Calculated properties

Q: What does GGA-PBEsol give for MnPb2 [I4/mcm, tetragonal] (applied [110]–[001] shear of +1.5%)?
A: The magnetic moment per atom is 0.0 μB per atom.

Q: What does HSE give for LaMn2O6 [P-31m, trigonal]?
A: The magnetic moment per atom is 0.6 μB per atom.

Task: estimate the HSE result for Co4Al3Si [Im-3m, cubic].
Answer: magnetic moment per atom 0.3 μB per atom

Q: What does GAM give for ZnCrO3 [R-3, rhombohedral]?
A: The magnetic moment per atom is 0.4 μB per atom.

Q: What does PBEsol+U give for ZrMn2O6 [P-31m] (on the lattice of TiMn2O6)?
A: The magnetic moment per atom is 0.7 μB per atom.

Task: estimate the PBEsol+U result for Fr2MoCuI6 [Fm-3m, cubic] (pressurized to 1.5 GPa) (remark: not the ground state).
Answer: magnetic moment per atom 0.3 μB per atom

Q: What does HSE12s give for ScRhFeCd [I-4m2, tetragonal] (remark: doubtful: it relaxed to a cell whose proportions differ from the given one's by over 8%)?
A: The magnetic moment per atom is 0.7 μB per atom.

Q: What does GGA-PBEsol give for Pt7Ni [Fm-3m, cubic] (+1% (001) biaxial strain) (remark: doubtful)?
A: The magnetic moment per atom is 0.2 μB per atom.